Simulation summary

Crystal  System  Theory  Mixing enthalpy ΔH_mix with respect to HfTaS₂Se₂ and HfTaS₂Te₂ in the same 2D structure [meV/atom]
Ta₂Hf₂S₄Te₃Se  isolated sheet  PET-OMat-S (machine-learned potential)  1.628